Simulation summary

crystal, space group, functional, result
LiVTe2, C2/m, r2SCAN meta-GGA, Fermi-level DOS including spin-orbit effects 0.30 per eV per atom
Sc2IrPd3Sn4, P-4m2, r2SCAN meta-GGA, Fermi-level DOS including spin-orbit effects 0.62 per eV per atom
Mg5Pt6Au, Immm, r2SCAN meta-GGA, Fermi-level DOS including spin-orbit effects 0.27 per eV per atom
HfPdCuZn, F-43m, r2SCAN meta-GGA, Fermi-level DOS including spin-orbit effects 0.55 per eV per atom
Co2Ir, Cmcm, r2SCAN meta-GGA, Fermi-level DOS including spin-orbit effects 0.87 per eV per atom; atomisation energy per atom including spin-orbit effects 5.18 eV atom⁻¹
YTi2Sn, Cmcm, r2SCAN meta-GGA, Fermi-level DOS including spin-orbit effects 0.46 per eV per atom
AuGeTe3, C2/m, r2SCAN+rVV10, Fermi-level DOS including spin-orbit effects 0.29 per eV per atom
La6Ir4Pd, I-42m, r2SCAN meta-GGA, Fermi-level DOS including spin-orbit effects 0.57 per eV per atom